| Formula | Space group | System | Theory | Remark | Result |
|---|---|---|---|---|---|
| MgCdHgS3 | C2221 | - | PET-MAD-S 1.6+D3(BJ) (machine-learned potential) | - | mean atomic volume 24.3 Å³/atom |
| HfRh4In2Si | P4/mmm | - | HSEsol | - | calculated energy band gap 0.00 eV |
| Sb$_2$STe$_2$ | C2/m | - | r2SCAN+D3(BJ) | - | DOS near E$_F$ (about ±0.2 eV) 0.327 states/eV per atom |
| Sr$_2$ScTaO$_6$ | P4/mmm | in the Ba$_2$ScTaO$_6$ lattice | PBEsol | without LO-TO splitting | maximum zone-center phonon frequency (no LO-TO splitting) 751 1/cm |
| Fe$_2$Pd$_3$Ni$_3$ | Pmmm | -1% isotropic strain within the (001) plane | LDA | - | E$_{strain}$ 2.207 meV per atom; mean in-plane stress (negative in compression) -2.916 GPa |
| NiPtBi$_2$O$_8$ | P2/m | - | HSE06 | - | calculated energy band gap 0.00 eV |
| YbMnSb$_2$ | P4/nmm | AFM ↑↑↓↓ | PBEsol | - | average nearest-neighbor distance ⟨d$_{NN}$⟩ 2.859 angstrom |
| MgSn$_2$Se$_3$ | Immm | - | r2SCAN | - | ΔH$_f$ -0.71 eV atom⁻¹ |
| Cr$_7$Sn | I4/mmm | - | SOGGA | doubtful | DOS near E$_F$ (about ±0.2 eV) 0.496 states/eV per atom; spin polarization P close to the Fermi level -37.95 %; largest on-site spin moment 1.466 μ_B |
| Hg3SnSe2Br6 | C2/m | - | TPSS | doubtful: it includes the strain energy of another functional's geometry | ΔH$_f$ -0.53 eV atom⁻¹ |
| In$_2$TiS$_3$ | P2$_1$/m | - | rev-vdW-DF2 | - | mean atomic volume 22.1 Å³/atom |
| PbGe2SSe2 | Imm2 | at 6 GPa | r2SCAN | - | R at 589 nm 57.14 %; 589 nm extinction coefficient 3.087; optical constant n at 193 nm 0.991; 193 nm extinction coefficient 1.862 |
| C$_6$H$_4$S$_4$ | P-1 | - | MGGAC | - | hole eff. mass (directional harmonic avg.) 2.540 m_e |
| C$_6$H$_{10}$S$_6$ | C2 | at 6 GPa | evGW0@PBEsol | - | calculated smallest valence-to-conduction band gap at the same k-point 3.062 eV |
| Ca$_2$MnO$_3$ | Immm | under uniaxial strain of +2.4% in the [010] direction | HSE06 | - | calculated energy band gap 4.02 eV |
| B2 TiAu | Pm-3m | - | LDA (VWN) | - | calculated energy band gap 0.00 eV |
| Y$_2$Pd$_2$In | P4/mbm | - | LDA | - | calculated energy band gap 0.00 eV |
| aluminum antimonide (AlSb) | Cm | - | PBEsol | doubtful | DOS near E$_F$ (about ±0.2 eV) 0.312 states/eV per atom |
| Ga5NPAs3 | Cm | at 6 GPa | PET-OMat-S+D3(BJ) (machine-learned potential) | - | mean atomic volume 18.4 Å³/atom |
| PbSi$_5$CGe$_5$ | P3m1 | - | PET-OMAD-S (machine-learned potential) | doubtful: it relaxed to a cell whose proportions differ from the given one's by over 8% | minimum optical phonon frequency ω$_{min}$ at the Γ point (imaginary modes negative) 15.04 1/cm |
| TiMnCo$_4$ | F-43m | -1.5% isotropic strain within the (001) plane | PBEsol+SOC | - | DOS near E$_F$ (about ±0.2 eV) 1.145 states/eV per atom; largest on-site spin moment 3.289 μ_B; highest atom-resolved orbital moment m$_L$ in absolute value 0.062 μ_B |
| chromium nitride (CrN) | I4/mmm | - | BEEF-vdW | - | transverse elastic wave velocity in the polycrystal 5.006 km s⁻¹; θ$_D$ from the mean sound velocity 795.4 K |
| Ga4N3P | Cm | - | LAK | doubtful: it includes the strain energy of another functional's geometry | ΔH$_f$ -0.43 eV atom⁻¹ |
| Li2YbGdF8 | I-4 | - | PBEsol+SOC | 4f moments left out | net magnetic moment μ 0.58 μB per atom |